First-principles data

## amorphous Al2O3 with 7.2 F per nm², In atom (in C2H6In; bonded to 2 C, and to 2 F of the surface) of reacted InMe3 (split into C2H6In (on F) and CH3 (on Al)), coverage 0.90 per nm²
r2SCAN ΔSCF on r2SCAN+rVV10 geometries results
remark: not checked against measurements; one small patch, and a learned potential made the glass; the surface is metastable, as it has a lower form; other products may be lower
In 3d5/2 BE shift (ref. In with 3 C neighbors in InMe3 gas): 1.92 eV
initial-state part of the In 3d5/2 shift (relative to In bonded to 3 C in gaseous InMe3): 2.48 eV
final-state (screening) part of the In 3d5/2 shift (relative to In bonded to 3 C in gaseous InMe3): -0.56 eV

## pristine InP(110), surface In atom (bonded to 3 P, and to Br of the adsorbate; 0.2 Å below the adsorbate-free surface's top heavy atom) beside reacted HBr (split into Br (on In) and H (on P)), surface coverage 0.68 nm⁻²
r2SCAN ΔSCF on r2SCAN+rVV10 geometries results
remark: its lab check passed, but had no case like this; other products may be lower
ΔBE(In 3d5/2) vs. the substrate peak: -0.31 eV
initial-state In 3d5/2 chemical shift referenced to the substrate signal: -0.56 eV
In 3d5/2 XPS shift due to final-state effects, measured from the substrate's own peak: 0.25 eV

## surface-hydroxylated bixbyite-structured In2O3(111) bearing 3.4 bridge-bonded OH per nm², surface In atom (bonded to 5 O, and to S of the adsorbate; 1.4 Å below the adsorbate-free surface's top heavy atom; one of 2 alike) beside the adsorbed product of the step OH* + EtSH → SEt* + H2O, surface coverage 0.56 nm⁻²
PBEsol ΔSCF on r2SCAN+rVV10 geometries results
remark: its lab check passed, but had no case like this; the product may have lower forms
ΔBE(In 3d5/2) vs. the substrate peak: 0.13 eV

## clean amorphous InGaZnO4 surface, surface In atom (bonded to 3 O, and to C of the adsorbate; 0.5 Å below the adsorbate-free surface's top heavy atom) beside reacted ZnMe2 (split into CH3Zn (on O) and CH3 (on In)), surface coverage 0.86 nm⁻²
HSE06 ΔSCF on r2SCAN+rVV10 geometries results
remark: its lab check passed, but had no case like this; one small patch, and a learned potential made the glass; other products may be lower
ΔBE(In 3d5/2) vs. the substrate peak: -0.21 eV